Calculated properties

We ran DFT (PBEsol) on tetragonal K2SrSnTe4 (I-42m, no. 121) (-1.5% axial strain in the [100] direction) and found that its theoretical band gap is 0.8 eV.
When rhombohedral ZnIn2SnO6 (R3, no. 146) is calculated with r2SCAN+rVV10, the electron effective mass is 0.20 electron masses.
We ran DFT (PBEsol) on orthorhombic WMo2Cr (Imm2, no. 44) and found that its volume is 14 Å³ per atom.
We ran TPSS on tetragonal Nb3Ru (P4/mmm, no. 123) and found that its theoretical band gap is 0.0 eV.